[r2SCAN-D4//ωB97X-D3(BJ)] gas-phase DEA channel Al(O2CH)2 + e⁻ → Al(O2CH)⁻ (rearranged) + O2CH (remark: not checked against measurements): Eth (thermochemical, 0 K) = 3.64 eV
[PBEsol ΔSCF on r2SCAN+rVV10 geometries] bare, unpassivated (110) NiAl, C atom (in CO; bonded to O, and to Ni of the surface) of reacted Ni(CO)4 (split into C3NiO3 (on Al and Ni) and CO (on Ni)), adsorption density 1.08 nm⁻² (remark: not checked against measurements; other products may be lower): XPS chemical shift of C 1s vs. C bonded to O and Ni in the free Ni(CO)4 molecule, corrected by adding the adsorbate-free surface's work function = -2.98 eV
[r2SCAN+rVV10] free-standing (100) slab of tetragonal (P42/nmc) HfO2 with 8 cation layers, Miller indices refer to a 3.6 × 3.6 × 5.2 Å cell, 1×2 supercell, clean surfaces (remark: the same calculation in HSE06 missed its lab check; it may have no barrier to the lower form; only metastable; the k-mesh can miss a band edge): E_vac − E_VBM(bulk) on the side with the higher vacuum level = 7.27 eV, depth of the bulk valence band maximum below the lower of the two surface vacuum levels = 6.80 eV
[optB88-vdW//rev-vdW-DF2] reaction Ru(cymene)(chd)* + O* → Ru(chd)* + cyclo[C(CH(CH3)2)CHCHC(CH3)(O)CHCH]* on Ru(10-15), chd: 1,3-cyclohexadiene, cymene: p-cymene (remark: the same calculation in rev-vdW-DF2 missed its lab check; the barrier may be far too high, as the path may not begin at the reactant's lowest pose): reaction barrier referenced to the separately adsorbed reactants = 2.87 eV